| crystal | space group | functional | heat of formation [eV atom⁻¹] |
|---|---|---|---|
| Ba2HfTiS6 | P3m1 | r2SCAN+rVV10 | -2.04 |
| BaRu2Ga6 | I4/mmm | r2SCAN | -0.36 |
| K4Li3Tl2Ga3F18 | P-3m1 | r2SCAN | -2.95 |
| In32Sb2Te15S31 | Pmm2 | HSEsol | -0.54 |
| BaSrTh2Sc4Pt2Ge2N2 | Pmma | r2SCAN | -1.29 |
| Bi4Si3O12 | I-43d | r2SCAN | -2.18 |
| YPaAs2 | R-3m | r2SCAN | -1.50 |
| CuZn4AlS6 | C2 | HSE06 | -0.96 |
| PdSbP | P2_13 | r2SCAN | -0.33 |
| V4Mn5Al | P4/m | r2SCAN | -0.28 |
| Sr2MgRuSi2 | P4/nmm | r2SCAN | -0.54 |
| CuAsF6 | R-3 | r2SCAN+rVV10 | -2.04 |
| GdBi11Ge12Te36 | C2 | r2SCAN+rVV10 | -0.23 |
| Na2Li2Cu6Mg2As4S13 | I222 | HSE06 | -0.67 |
| Ba3SrGa2Sb2O12 | Pn-3m | r2SCAN | -2.43 |
| PbHf6Ta2Sb4S24 | P-31m | r2SCAN | -1.16 |